{"formula": "an extra Ir atom in hydrogenated amorphous silicon carbide (SiC:H) with 42% H", "case": "charge 0, mean over cells", "xc": "PBEsol on r²SCAN geometries", "remark": "not checked against measurements; the glass is a bond-switching model; a lower path may be missing; charge or spin leaves the guest in some cells", "barrier to migrate 10 Å from its lowest site [eV]": 3.60}
{"formula": "Mo_i in amorphous ZrO2", "case": "charge 0, mean over cells", "xc": "r²SCAN+rVV10 on r²SCAN geometries", "remark": "not checked against measurements; a learned potential made the glass; an electronic state is unsure", "barrier to migrate 10 Å from its lowest site [eV]": 3.35}
{"formula": "Ir_i in amorphous CaMgSi2O6", "case": "charge +1, mean over cells", "xc": "PBEsol on r²SCAN geometries", "remark": "not checked against measurements; a learned potential made the glass", "barrier to migrate 10 Å from its lowest site [eV]": 3.01}
{"formula": "extra Mn atom in fluorosilicate glass (SiOF) with 7% F", "case": "charge 0, mean over cells", "xc": "r²SCAN+rVV10 on r²SCAN geometries", "remark": "not checked against measurements; the glass is a bond-switching model; charge or spin leaves the guest in some cells", "barrier to migrate 10 Å from its lowest site [eV]": 2.23}
{"formula": "an extra Rh atom in hydrogenated amorphous silicon nitride (SiN:H) with 20% H", "case": "charge 0, mean over cells", "xc": "HSE06 on r²SCAN geometries", "remark": "not checked against measurements; the glass is a bond-switching model; a lower path may be missing; the guest binds to a flaw of the glass in some cells", "barrier to migrate 10 Å from its lowest site [eV]": 2.08}
{"formula": "W_i in amorphous GeS2", "case": "charge 0, mean over cells", "xc": "DD-PBE0 on r²SCAN geometries", "remark": "not checked against measurements; a learned potential made the glass; a saddle is unconfirmed; the guest binds to a flaw of the glass in some cells; a lower path may be missing", "barrier to migrate 10 Å from its lowest site [eV]": 4.95}
{"formula": "isolated Mo atom dissolved in a-SiOₓ of composition x = 1.75", "case": "charge 0, mean over cells", "xc": "DFT-r2SCAN", "remark": "not checked against measurements; the glass is a bond-switching model", "barrier to migrate 10 Å from its lowest site [eV]": 2.12}
{"formula": "an extra K atom in amorphous SnO2", "case": "charge +1, mean over cells", "xc": "PBEsol on r²SCAN geometries", "remark": "not checked against measurements; a learned potential made the glass", "barrier to migrate 10 Å from its lowest site [eV]": 3.50}
{"formula": "Co_i in amorphous GeO2", "case": "charge 0, mean over cells", "xc": "DD-PBE0 on r²SCAN geometries", "remark": "not checked against measurements; a learned potential made the glass", "barrier to migrate 10 Å from its lowest site [eV]": 3.80}
{"formula": "interstitial Ni in organosilicate glass (SiCOH) with a methyl-to-Si ratio of 1", "case": "charge +1, mean over cells", "xc": "r²SCAN+rVV10 on r²SCAN geometries", "remark": "not checked against measurements; the glass is a bond-switching model", "barrier to migrate 10 Å from its lowest site [eV]": 1.03}
{"formula": "Ni_i in amorphous Al2SiO5", "case": "charge 0, mean over cells", "xc": "HSE06 on r²SCAN geometries", "remark": "not checked against measurements; a learned potential made the glass", "barrier to migrate 10 Å from its lowest site [eV]": 1.68}
{"formula": "extra Co atom in phosphosilicate glass with one P to eight Si", "case": "charge +1, mean over cells", "xc": "PBEsol on r²SCAN geometries", "remark": "not checked against measurements; the glass is a bond-switching model", "barrier to migrate 10 Å from its lowest site [eV]": 1.09}
{"formula": "Ag_i in amorphous La2O3", "case": "charge 0, mean over cells", "xc": "PBEsol on r²SCAN geometries", "remark": "not checked against measurements; a learned potential made the glass; the glass settles at the lowest site, which raises the barrier; charge or spin leaves the guest in some cells", "barrier to migrate 10 Å from its lowest site [eV]": 2.04}
{"formula": "interstitial iridium impurity in amorphous hydrogenated carbon (a-C:H, 36% H)", "case": "charge 0, mean over cells", "xc": "PBEsol on r²SCAN geometries", "remark": "not checked against measurements; the glass is a bond-switching model; charge or spin leaves the guest in some cells; a saddle is unconfirmed; a lower path may be missing", "barrier to migrate 10 Å from its lowest site [eV]": 3.49}
{"formula": "an extra Ru atom in amorphous ZrSiO4", "case": "charge +1, mean over cells", "xc": "PBEsol on r²SCAN geometries", "remark": "not checked against measurements; a learned potential made the glass; an electronic state is unsure", "barrier to migrate 10 Å from its lowest site [eV]": 1.96}
{"formula": "Co atom added to borophosphosilicate glass (3 B : 2 P : 14 Si)", "case": "charge 0, mean over cells", "xc": "HSE06 on r²SCAN geometries", "remark": "not checked against measurements; the glass is a bond-switching model", "barrier to migrate 10 Å from its lowest site [eV]": 2.35}